Relaxed structures from a DFT study of La on Al's site next to a vacancy of O in Al2O3 (R-3c)

They can include metastable forms and reference structures, such as a clean host or a free molecule. Learned potentials proposed many of the starting structures, and made any amorphous part.

A periodic cell (Al75LaO113, charge +1, net moment 1 μB), relaxed in DD-r2SCAN (32.2% exact exchange):
189
Lattice="4.7188 10.8976 -4.2966 7.0782 -9.5354 -4.2966 -11.797 -1.3622 -4.2966" pbc="T T T"
O -0.723 -1.471 -11.823
O 1.636 0.11 -11.835
O -0.896 1.362 -11.844
Al -0.005 -0.001 -10.977
Al 0.009 -2.726 -10.493
Al -2.36 1.363 -10.498
Al 2.36 1.362 -10.489
O -1.633 -5.329 -9.661
O -3.803 -4.078 -9.658
O 0.913 -4.09 -9.658
O -1.628 -2.831 -9.67
O 3.074 -2.832 -9.672
O -3.981 -1.254 -9.686
O 0.727 -1.25 -9.673
O 5.436 -1.247 -9.677
O -1.439 -0.001 -9.681
O 3.271 0 -9.681
O 0.722 1.249 -9.679
O -3.985 1.254 -9.668
O 5.434 1.255 -9.674
O -1.633 2.833 -9.675
O 3.079 2.834 -9.678
O -3.801 4.069 -9.66
O 0.914 4.076 -9.671
O -1.639 5.334 -9.659
Al 0 -5.45 -8.824
Al -4.73 -5.427 -8.817
Al -2.354 -1.36 -8.849
Al 2.362 -1.357 -8.834
Al 7.068 -1.358 -8.838
Al -4.715 2.713 -8.826
Al -0.001 2.717 -8.831
Al 4.712 2.724 -8.826
Al -2.346 6.798 -8.811
Al -2.356 -4.097 -8.359
Al 2.349 -4.082 -8.351
Al -4.708 -0.011 -8.363
Al 0.01 0.003 -8.354
Al 4.712 0.005 -8.352
Al -2.354 4.087 -8.351
Al -4.729 -8.138 -8.327
Al 9.428 0.004 -8.349
Al 2.352 4.074 -8.349
Al -4.734 8.154 -8.303
O -0.918 -9.54 -7.538
O -3.085 -8.293 -7.54
O -5.455 -6.697 -7.503
O -0.729 -6.718 -7.538
O -3.278 -5.45 -7.514
O 1.441 -5.452 -7.515
O -5.456 -4.211 -7.514
O -0.723 -4.206 -7.516
O 3.974 -4.19 -7.514
O -3.061 -2.631 -7.519
O 1.627 -2.614 -7.511
O 6.356 -2.608 -7.525
O -5.548 -1.44 -7.544
O -0.906 -1.359 -7.512
O 3.811 -1.384 -7.548
O 8.522 -1.342 -7.522
O -7.436 -0.105 -7.511
O -3.083 -0.121 -7.538
O 1.645 -0.117 -7.524
O 6.353 -0.108 -7.528
O -5.387 1.49 -7.512
O -0.751 1.47 -7.544
O 3.993 1.477 -7.525
O 8.719 1.482 -7.521
O -3.262 2.739 -7.513
O 1.433 2.712 -7.519
O 6.164 2.726 -7.524
O -5.443 3.977 -7.512
O -0.727 3.976 -7.521
O 3.998 3.984 -7.538
O 8.718 3.979 -7.522
O -7.793 5.56 -7.517
O -3.082 5.56 -7.512
O 1.636 5.559 -7.526
O -5.636 6.802 -7.504
O -0.918 6.813 -7.521
O -3.087 8.075 -7.535
Al -7.08 -6.813 -6.673
Al -2.358 -6.811 -6.683
Al 2.352 -6.811 -6.673
Al -4.69 -2.769 -6.688
Al -0.006 -2.736 -6.69
Al 4.724 -2.725 -6.695
Al 9.444 -2.685 -6.686
Al -7.001 1.415 -6.667
Al -2.38 1.361 -6.709
Al 7.08 1.366 -6.691
Al -4.717 5.444 -6.674
Al -0.003 5.449 -6.685
Al 4.706 5.44 -6.685
Al -2.353 9.536 -6.68
Al 2.364 1.36 -6.618
Al 2.35 -9.528 -6.197
Al -4.722 -5.464 -6.197
Al -0.001 -5.453 -6.204
Al 4.687 -5.425 -6.205
Al -6.973 -1.36 -6.212
Al -2.394 -1.392 -6.242
Al 2.378 -1.372 -6.23
Al 7.088 -1.363 -6.218
Al -4.697 2.74 -6.205
Al -0.013 2.722 -6.223
Al 4.706 2.725 -6.209
Al -9.471 2.793 -6.214
Al 7.068 6.743 -6.197
Al -2.362 6.811 -6.197
Al 2.353 6.811 -6.212
O -8.726 -1.446 -5.47
O -8.556 1.325 -5.46
O 3.081 -8.061 -5.366
O 0.91 -6.812 -5.373
O 5.63 -6.818 -5.377
O -1.637 -5.562 -5.379
O 3.074 -5.561 -5.363
O -3.993 -3.987 -5.374
O 0.722 -3.971 -5.367
O 5.432 -3.979 -5.364
O -6.163 -2.742 -5.369
O -1.439 -2.715 -5.37
O 3.27 -2.733 -5.367
O -4 -1.486 -5.368
O 5.457 -1.495 -5.381
O -1.737 0.099 -5.406
O 3.161 0.053 -5.438
O 0.809 1.283 -5.445
O -3.813 1.375 -5.364
O 5.668 1.363 -5.396
O -6.351 2.615 -5.368
O -1.642 2.609 -5.357
O 3.072 2.659 -5.415
O -3.995 4.202 -5.363
O 0.706 4.213 -5.389
O 5.443 4.193 -5.367
O -1.452 5.457 -5.37
O 3.275 5.462 -5.379
O 0.716 6.715 -5.386
O 5.44 6.69 -5.364
O 3.081 8.292 -5.38
O 0.908 9.539 -5.376
O 7.776 -5.55 -5.323
O -8.717 -4.02 -5.335
O 0.742 -1.455 -5.328
O -6.324 0.116 -5.327
Al -0.174 -0.042 -4.683
Al 4.791 -0.011 -4.591
Al 2.351 4.104 -4.574
Al 4.702 -8.165 -4.518
Al -2.356 -4.096 -4.538
Al 2.358 -4.095 -4.533
Al -9.43 0 -4.508
Al -4.698 -0.004 -4.521
Al -2.361 4.104 -4.534
Al 4.701 8.142 -4.515
Al 2.351 -6.819 -4.054
Al -4.719 -2.727 -4.06
Al 0.004 -2.74 -4.056
Al 4.707 -2.728 -4.068
Al -7.055 1.351 -4.051
Al -2.384 1.389 -4.068
Al 4.717 5.437 -4.059
Al 0.009 5.464 -4.06
La 2.24 1.147 -3.501
O -0.64 1.215 -3.254
O 1.632 -5.351 -3.217
O -0.915 -4.085 -3.225
O 3.797 -4.086 -3.21
O 1.628 -2.87 -3.205
O -3.082 -2.837 -3.232
O -5.432 -1.253 -3.217
O -0.719 -1.241 -3.234
O 3.959 -1.231 -3.229
O -3.259 0.009 -3.222
O -5.432 1.253 -3.208
O -3.082 2.835 -3.208
O 1.456 3.129 -3.205
O -0.962 4.125 -3.215
O 3.794 4.077 -3.227
O 1.648 5.44 -3.235
Al -2.397 -1.377 -2.388
Al -0.086 2.797 -2.355
Al 2.398 -1.536 -2.28
Al -0.087 -0.076 -1.854
O 0.781 1.422 -1.198
O 0.913 -1.391 -1.052
O -1.67 -0.109 -1.068

A periodic cell (Al75LaO113), relaxed in DD-r2SCAN (32.2% exact exchange):
189
Lattice="4.7188 10.8976 -4.2966 7.0782 -9.5354 -4.2966 -11.797 -1.3622 -4.2966" pbc="T T T"
O -0.73 -1.479 -11.804
O 1.636 0.112 -11.832
O -0.896 1.363 -11.841
Al -0.002 -0.003 -10.98
Al 0.014 -2.723 -10.492
Al -2.355 1.365 -10.506
Al 2.358 1.36 -10.491
O -1.634 -5.327 -9.66
O -3.804 -4.071 -9.654
O 0.913 -4.092 -9.658
O -1.626 -2.831 -9.667
O 3.077 -2.833 -9.673
O -3.974 -1.251 -9.685
O 0.729 -1.249 -9.67
O 5.435 -1.247 -9.679
O -1.438 0.002 -9.679
O 3.271 -0.001 -9.678
O -3.98 1.254 -9.67
O 0.723 1.25 -9.677
O 5.434 1.254 -9.673
O -1.634 2.835 -9.676
O 3.078 2.831 -9.676
O -3.804 4.079 -9.663
O 0.911 4.075 -9.67
O -1.645 5.338 -9.662
Al 0 -5.451 -8.825
Al -4.739 -5.421 -8.813
Al -2.348 -1.359 -8.84
Al 2.363 -1.359 -8.828
Al 7.069 -1.354 -8.836
Al -4.709 2.716 -8.83
Al -0.003 2.717 -8.827
Al 4.713 2.722 -8.826
Al -2.369 6.809 -8.83
Al -2.356 -4.095 -8.356
Al 2.349 -4.083 -8.353
Al -4.704 -0.014 -8.357
Al 4.71 0.006 -8.35
Al 9.44 0.005 -8.358
Al -2.354 4.091 -8.355
Al -4.723 -8.143 -8.34
Al 0.013 0.002 -8.35
Al 2.353 4.069 -8.346
Al -4.742 8.154 -8.346
O -0.919 -9.534 -7.532
O -3.084 -8.288 -7.535
O -5.455 -6.698 -7.502
O -0.731 -6.72 -7.54
O 1.442 -5.457 -7.52
O -3.278 -5.447 -7.51
O -5.457 -4.21 -7.512
O -0.721 -4.21 -7.521
O 3.968 -4.186 -7.511
O -3.055 -2.629 -7.516
O 1.63 -2.619 -7.52
O 6.353 -2.604 -7.524
O -5.528 -1.446 -7.544
O -0.907 -1.363 -7.521
O 3.81 -1.383 -7.546
O 8.52 -1.333 -7.519
O -7.389 -0.105 -7.505
O -3.074 -0.118 -7.528
O 1.645 -0.117 -7.521
O 6.353 -0.106 -7.528
O -5.376 1.494 -7.511
O -0.745 1.471 -7.544
O 3.994 1.477 -7.523
O 8.724 1.481 -7.528
O -3.255 2.738 -7.514
O 1.433 2.711 -7.518
O 6.168 2.722 -7.525
O -5.441 3.974 -7.512
O -0.729 3.977 -7.524
O 4.004 3.985 -7.543
O 8.721 3.976 -7.523
O -7.79 5.554 -7.511
O -3.09 5.563 -7.523
O 1.63 5.551 -7.526
O -5.632 6.799 -7.497
O -0.927 6.81 -7.523
O -3.094 8.075 -7.541
Al -7.086 -6.813 -6.678
Al -2.361 -6.811 -6.68
Al 2.356 -6.812 -6.676
Al -4.681 -2.766 -6.685
Al -0.003 -2.737 -6.69
Al 4.719 -2.72 -6.688
Al 9.446 -2.671 -6.684
Al -6.989 1.416 -6.663
Al -2.363 1.358 -6.695
Al 7.085 1.366 -6.69
Al -4.718 5.446 -6.676
Al -0.01 5.448 -6.686
Al 4.712 5.439 -6.687
Al -2.359 9.534 -6.683
Al 2.361 1.358 -6.598
Al 2.351 -9.528 -6.2
Al -4.727 -5.466 -6.198
Al -0.003 -5.46 -6.206
Al 4.681 -5.419 -6.205
Al -6.987 -1.371 -6.21
Al -2.372 -1.381 -6.223
Al 2.366 -1.367 -6.217
Al 7.087 -1.359 -6.216
Al -4.685 2.737 -6.207
Al -0.007 2.714 -6.214
Al 4.709 2.723 -6.211
Al -9.484 2.807 -6.214
Al -2.365 6.814 -6.207
Al 2.348 6.81 -6.213
Al 7.068 6.776 -6.201
O -8.725 -1.423 -5.454
O -8.557 1.335 -5.464
O 3.086 -8.063 -5.368
O 0.912 -6.819 -5.378
O 5.619 -6.802 -5.37
O -1.64 -5.57 -5.38
O 3.07 -5.562 -5.365
O -8.73 -3.981 -5.374
O -3.998 -3.992 -5.372
O 0.716 -3.993 -5.374
O 5.425 -3.972 -5.362
O -6.158 -2.739 -5.367
O -1.452 -2.741 -5.382
O 3.263 -2.732 -5.364
O -3.989 -1.487 -5.361
O 0.715 -1.498 -5.371
O 5.456 -1.492 -5.382
O -1.684 0.098 -5.386
O 3.159 0.058 -5.436
O 0.824 1.292 -5.433
O -3.801 1.369 -5.365
O 5.672 1.361 -5.396
O -6.344 2.616 -5.368
O -1.641 2.617 -5.364
O 3.075 2.681 -5.429
O -3.994 4.203 -5.366
O 0.701 4.221 -5.392
O 5.445 4.188 -5.365
O -1.459 5.46 -5.372
O 3.276 5.463 -5.381
O 0.709 6.716 -5.386
O 5.439 6.683 -5.362
O 3.07 8.276 -5.365
O 0.908 9.542 -5.375
O 7.77 -5.531 -5.317
O -6.321 0.115 -5.32
Al -0.092 -0.062 -4.592
Al 4.784 -0.014 -4.581
Al 2.345 4.118 -4.577
Al 4.721 -8.18 -4.536
Al -2.364 -4.104 -4.537
Al 2.347 -4.099 -4.531
Al -9.438 0.004 -4.509
Al -4.693 -0.005 -4.52
Al -2.362 4.102 -4.532
Al 4.695 8.134 -4.506
Al 2.359 -6.823 -4.056
Al -0.016 -2.75 -4.067
Al -4.725 -2.731 -4.057
Al 4.696 -2.716 -4.056
Al -7.055 1.347 -4.05
Al -2.363 1.377 -4.064
Al 4.719 5.433 -4.061
Al 0.005 5.468 -4.058
La 2.279 1.233 -3.466
O 1.636 -5.365 -3.216
O -0.925 -4.099 -3.227
O 3.795 -4.087 -3.214
O 1.605 -2.906 -3.216
O -3.098 -2.849 -3.223
O -5.437 -1.255 -3.215
O -0.794 -1.294 -3.249
O 3.966 -1.218 -3.231
O -3.271 0.009 -3.22
O -5.434 1.254 -3.208
O -0.686 1.251 -3.243
O -3.086 2.837 -3.215
O 1.418 3.184 -3.205
O -0.974 4.137 -3.212
O 3.791 4.073 -3.228
O 1.65 5.466 -3.24
Al 2.275 -1.451 -2.371
Al -2.398 -1.377 -2.385
Al -0.105 2.794 -2.354
Al -0.011 -0.105 -1.938
O 0.769 1.458 -1.179
O -1.634 -0.118 -1.084
O 0.888 -1.417 -1.006

A periodic cell (Al75LaO113, charge +2), relaxed in r2SCAN:
189
Lattice="4.7594 10.9914 -4.332 7.1392 -9.6175 -4.332 -11.8986 -1.3739 -4.332" pbc="T T T"
O -0.733 -1.49 -11.921
O -0.888 1.371 -11.916
O 1.666 0.103 -11.748
Al -0.034 -0.032 -11.066
Al -0.002 -2.75 -10.578
Al -2.382 1.378 -10.58
Al 2.157 1.353 -10.497
O -1.642 -5.361 -9.753
O -1.659 -2.848 -9.753
O -4.048 -1.266 -9.751
O 3.346 0.023 -9.79
O 5.477 1.245 -9.845
O -4.043 1.26 -9.757
O 3.175 2.781 -9.831
O -3.832 -4.134 -9.746
O 0.925 -4.116 -9.747
O 3.109 -2.855 -9.747
O 5.508 -1.382 -9.655
O 0.699 -1.269 -9.715
O -1.483 -0.007 -9.744
O 0.628 1.273 -9.67
O -1.66 2.864 -9.737
O -3.834 4.122 -9.746
O 0.925 4.141 -9.704
O -1.654 5.384 -9.737
Al -4.756 -5.517 -8.894
Al 0.018 -5.523 -8.917
Al -2.398 -1.374 -8.91
Al 2.361 -1.384 -8.92
Al 7.181 -1.404 -8.866
Al 4.772 2.746 -8.894
Al -4.761 2.751 -8.909
Al -0.04 2.781 -8.87
Al -2.391 6.867 -8.903
Al -4.612 -8.294 -8.394
Al -2.365 -4.114 -8.419
Al 2.373 -4.126 -8.42
Al -4.767 0.008 -8.429
Al -0.041 0.001 -8.405
Al 9.521 0.006 -8.422
Al -2.396 4.124 -8.424
Al 2.371 4.161 -8.387
Al -4.784 8.366 -8.369
Al 4.756 -0.015 -8.342
La -0.397 -8.706 -7.99
O -5.452 -6.783 -7.571
O -3.32 -5.461 -7.567
O 1.454 -5.495 -7.58
O -5.498 -4.239 -7.58
O -0.725 -4.178 -7.577
O 4.031 -4.236 -7.579
O 6.428 -2.654 -7.56
O -3.111 -2.632 -7.587
O 1.653 -2.628 -7.573
O -5.698 -1.392 -7.618
O -0.935 -1.36 -7.563
O 3.83 -1.379 -7.58
O 8.602 -1.373 -7.58
O -3.126 -0.111 -7.585
O 1.655 -0.108 -7.616
O 6.411 -0.108 -7.585
O -5.491 1.493 -7.604
O -0.745 1.496 -7.553
O 4.038 1.484 -7.603
O 8.802 1.485 -7.576
O 6.214 2.729 -7.599
O -3.307 2.756 -7.581
O 1.462 2.757 -7.602
O -5.483 4.027 -7.602
O -0.736 4.019 -7.565
O 4.03 4.001 -7.595
O 8.801 4.009 -7.572
O -7.864 5.614 -7.587
O -3.116 5.616 -7.576
O 1.648 5.62 -7.556
O -5.677 6.899 -7.581
O -0.931 6.874 -7.559
O -3.098 8.166 -7.576
O -3.021 -8.326 -7.47
O -0.822 -6.586 -7.546
Al -4.744 -2.767 -6.758
Al 2.372 1.376 -6.84
Al 4.768 5.505 -6.752
Al -7.118 -6.879 -6.747
Al 2.397 -6.854 -6.743
Al -2.438 -6.787 -6.683
Al 4.766 -2.767 -6.739
Al -0.005 -2.729 -6.744
Al 9.532 -2.728 -6.735
Al -7.095 1.449 -6.709
Al -2.4 1.379 -6.744
Al 7.157 1.37 -6.74
Al -4.786 5.507 -6.748
Al 0.011 5.498 -6.728
Al -2.216 9.338 -6.542
Al 2.455 -9.594 -6.264
Al -0.008 -5.457 -6.256
Al -7.066 -1.432 -6.293
Al -2.39 -1.376 -6.265
Al 2.38 -1.394 -6.267
Al -9.533 2.837 -6.278
Al -4.761 2.773 -6.254
Al 4.777 2.758 -6.259
Al 2.387 6.876 -6.253
Al -4.779 -5.487 -6.25
Al 4.757 -5.498 -6.239
Al 7.145 -1.393 -6.238
Al -0.023 2.749 -6.245
Al -2.388 6.754 -6.235
Al 7.152 6.855 -6.247
O -8.672 1.401 -5.584
O -6.355 0.05 -5.515
O 3.125 0.109 -5.453
O 3.099 2.646 -5.461
O -6.408 2.667 -5.466
O 3.132 -8.128 -5.386
O 0.909 -6.89 -5.449
O 5.687 -6.872 -5.422
O -1.657 -5.605 -5.37
O 3.105 -5.61 -5.414
O 7.889 -5.623 -5.412
O -8.784 -3.992 -5.413
O -4.026 -4.012 -5.409
O 0.733 -3.993 -5.409
O 5.491 -4.022 -5.406
O -6.205 -2.779 -5.422
O 3.305 -2.752 -5.413
O -1.453 -2.729 -5.401
O -4.039 -1.493 -5.421
O 0.748 -1.453 -5.391
O 5.488 -1.502 -5.43
O -8.713 -1.426 -5.396
O -1.675 0.107 -5.424
O 0.917 1.345 -5.448
O -3.829 1.387 -5.429
O 5.651 1.372 -5.407
O -1.652 2.632 -5.4
O -4.025 4.246 -5.414
O 0.749 4.204 -5.395
O 5.491 4.24 -5.434
O -1.44 5.456 -5.402
O 3.314 5.509 -5.435
O 0.742 6.74 -5.4
O 5.497 6.77 -5.422
O 3.121 8.364 -5.423
O 0.909 9.6 -5.419
Al 4.786 -8.222 -4.553
Al -2.377 -4.101 -4.564
Al 2.384 -4.129 -4.572
Al -4.732 0.021 -4.618
Al -0.059 0.005 -4.605
Al 4.772 -0.039 -4.604
Al -2.388 4.104 -4.557
Al 2.416 4.152 -4.604
Al 4.782 8.253 -4.566
Al 2.387 1.376 -4.314
Al 2.396 -6.877 -4.092
Al -4.76 -2.761 -4.114
Al 0.012 -2.752 -4.094
Al 4.763 -2.771 -4.095
Al -2.392 1.372 -4.093
Al 0.001 5.48 -4.081
Al 4.771 5.514 -4.102
O 1.653 -5.391 -3.26
O -5.55 -1.268 -3.263
O 4.036 -1.264 -3.262
O -3.269 -0.046 -3.264
O -0.73 1.236 -3.273
O 3.826 4.136 -3.298
O 1.655 5.366 -3.255
O -0.92 -4.111 -3.25
O 3.842 -4.129 -3.245
O -3.117 -2.86 -3.248
O 1.656 -2.861 -3.248
O -0.687 -1.253 -3.243
O -5.322 1.244 -3.235
O 3.913 1.292 -3.19
O 1.648 2.726 -3.209
O -3.093 2.861 -3.242
O -0.917 4.12 -3.243
O 1.585 0.092 -3.133
Al -2.373 -1.399 -2.411
Al 2.412 -1.448 -2.386
Al -0.075 2.745 -2.398
Al -0.067 -0.034 -1.909
Al 2.342 1.35 -1.829
O 0.947 -1.336 -1.071
O -1.673 -0.115 -1.078
O 0.698 1.465 -1.137

A periodic cell (Al75LaO113, charge +1, net moment 1 μB), relaxed in r2SCAN:
189
Lattice="4.7594 10.9914 -4.332 7.1392 -9.6175 -4.332 -11.8986 -1.3739 -4.332" pbc="T T T"
O -0.73 -1.485 -11.919
O 1.65 0.111 -11.932
O -0.904 1.375 -11.942
Al -0.005 -0.001 -11.07
Al 0.009 -2.749 -10.577
Al -2.381 1.375 -10.582
Al 2.38 1.374 -10.573
O 3.101 -2.857 -9.751
O -4.016 -1.265 -9.765
O 0.733 -1.261 -9.753
O 5.483 -1.258 -9.757
O -1.451 -0.001 -9.76
O 3.3 0 -9.76
O 0.728 1.26 -9.758
O 5.481 1.266 -9.753
O -1.647 2.857 -9.755
O 3.106 2.858 -9.758
O 0.922 4.111 -9.751
O -1.648 -5.375 -9.74
O -3.836 -4.113 -9.737
O 0.921 -4.125 -9.737
O -1.642 -2.855 -9.749
O -4.02 1.264 -9.748
O -3.833 4.104 -9.74
O -1.654 5.38 -9.738
Al -4.771 -5.474 -8.892
Al 0 -5.498 -8.899
Al -2.374 -1.371 -8.924
Al 2.382 -1.368 -8.909
Al 7.13 -1.369 -8.913
Al -4.756 2.736 -8.901
Al -0.001 2.741 -8.906
Al 4.753 2.748 -8.901
Al -2.366 6.858 -8.886
Al -4.77 -8.207 -8.392
Al -2.377 -4.132 -8.426
Al 2.369 -4.118 -8.417
Al -4.748 -0.01 -8.43
Al 0.01 0.003 -8.42
Al 4.753 0.006 -8.418
Al 9.51 0.004 -8.415
Al -2.375 4.122 -8.417
Al 2.373 4.109 -8.415
Al -4.775 8.225 -8.368
O -0.926 -9.622 -7.6
O -3.112 -8.365 -7.602
O -5.502 -6.754 -7.564
O -0.735 -6.776 -7.6
O -3.306 -5.497 -7.576
O 1.454 -5.499 -7.577
O -5.503 -4.247 -7.577
O -0.73 -4.243 -7.578
O 4.009 -4.227 -7.576
O -3.088 -2.653 -7.581
O 1.641 -2.637 -7.572
O 6.411 -2.63 -7.587
O -5.598 -1.45 -7.605
O -0.914 -1.371 -7.574
O 3.843 -1.396 -7.61
O 8.596 -1.354 -7.584
O -7.507 -0.106 -7.572
O -3.109 -0.122 -7.6
O 1.659 -0.117 -7.585
O 6.408 -0.11 -7.59
O -5.436 1.502 -7.574
O -0.758 1.483 -7.606
O 4.028 1.489 -7.586
O 8.795 1.495 -7.583
O 1.445 2.736 -7.581
O 6.218 2.749 -7.586
O -3.291 2.762 -7.576
O -5.49 4.011 -7.574
O -0.733 4.011 -7.583
O 4.033 4.018 -7.601
O 8.794 4.013 -7.584
O -7.86 5.608 -7.579
O -3.109 5.608 -7.574
O 1.65 5.607 -7.588
O -5.685 6.86 -7.565
O -0.926 6.871 -7.583
O -3.114 8.144 -7.597
Al 4.765 -2.748 -6.753
Al -2.4 1.373 -6.767
Al -7.142 -6.872 -6.73
Al -2.378 -6.87 -6.74
Al 2.373 -6.869 -6.73
Al -4.732 -2.791 -6.745
Al -0.007 -2.761 -6.748
Al 9.525 -2.709 -6.743
Al -7.064 1.427 -6.723
Al 2.385 1.373 -6.675
Al 7.141 1.377 -6.748
Al -4.757 5.49 -6.73
Al -0.003 5.496 -6.742
Al 4.746 5.487 -6.742
Al -2.373 9.618 -6.737
Al -0.001 -5.5 -6.252
Al 4.728 -5.472 -6.255
Al -7.036 -1.372 -6.261
Al -2.414 -1.403 -6.291
Al 2.397 -1.384 -6.279
Al 7.15 -1.375 -6.267
Al -0.014 2.747 -6.273
Al 4.747 2.748 -6.258
Al -9.551 2.815 -6.263
Al -4.738 2.763 -6.254
Al 2.373 6.87 -6.261
Al 2.37 -9.61 -6.247
Al -4.763 -5.51 -6.246
Al 7.129 6.802 -6.246
Al -2.383 6.869 -6.246
O -8.799 -1.458 -5.512
O -1.75 0.1 -5.451
O 3.188 0.055 -5.484
O -8.628 1.339 -5.502
O 0.818 1.297 -5.49
O 3.099 2.681 -5.46
O 3.108 -8.13 -5.41
O 0.919 -6.87 -5.417
O 5.679 -6.876 -5.421
O -1.651 -5.61 -5.423
O 3.101 -5.609 -5.407
O 7.843 -5.599 -5.367
O -8.792 -4.053 -5.38
O -4.028 -4.021 -5.418
O 0.728 -4.005 -5.412
O 5.479 -4.013 -5.409
O -6.216 -2.765 -5.413
O 3.298 -2.757 -5.411
O -1.451 -2.738 -5.415
O -4.034 -1.499 -5.412
O 0.749 -1.465 -5.37
O 5.504 -1.508 -5.425
O -6.38 0.117 -5.371
O -3.846 1.386 -5.408
O 5.716 1.374 -5.439
O -6.406 2.638 -5.412
O -1.657 2.632 -5.402
O -4.03 4.238 -5.407
O 0.712 4.249 -5.433
O 5.49 4.229 -5.411
O -1.464 5.504 -5.414
O 3.303 5.508 -5.424
O 5.487 6.747 -5.408
O 0.722 6.772 -5.43
O 3.107 8.362 -5.424
O 0.916 9.621 -5.42
Al -0.174 -0.04 -4.72
Al 4.744 -8.236 -4.558
Al -2.376 -4.131 -4.578
Al 2.379 -4.13 -4.572
Al -4.739 -0.004 -4.56
Al 4.831 -0.012 -4.63
Al -2.381 4.14 -4.573
Al 2.373 4.137 -4.613
Al 4.741 8.212 -4.554
Al -9.512 0 -4.548
Al 2.372 -6.877 -4.086
Al -4.76 -2.75 -4.091
Al 0.004 -2.763 -4.087
Al 4.747 -2.752 -4.1
Al -7.116 1.362 -4.081
Al -2.406 1.401 -4.1
Al 0.01 5.511 -4.091
Al 4.758 5.484 -4.09
La 2.258 1.155 -3.538
O -0.923 -4.12 -3.252
O -3.109 -2.862 -3.258
O -0.726 -1.252 -3.261
O 3.996 -1.242 -3.255
O -0.649 1.227 -3.28
O 3.827 4.112 -3.254
O 1.661 5.484 -3.261
O 1.647 -5.397 -3.243
O 3.83 -4.122 -3.237
O 1.642 -2.895 -3.232
O -5.479 -1.264 -3.244
O -3.288 0.009 -3.249
O -5.479 1.264 -3.234
O -3.108 2.86 -3.235
O 1.473 3.152 -3.231
O -0.968 4.159 -3.242
Al -2.417 -1.388 -2.409
Al -0.085 2.819 -2.376
Al 2.417 -1.546 -2.301
Al -0.084 -0.078 -1.87
O 0.788 1.434 -1.209
O 0.92 -1.404 -1.059
O -1.682 -0.111 -1.077
